First-principles data

ordered Si0.5Sn0.5 (P63mc, no. 186) was studied in HSE06, where its mean atomic volume equals 27.1 Å3/atom.
Within WC, TaNiSi (F-43m) (at 5 GPa) is found to have an electronic density of states near the Fermi level (within about 0.2 eV) of 0.730 states/eV per atom and a ⟨v_F⟩ of 3.854 10⁵ m/s.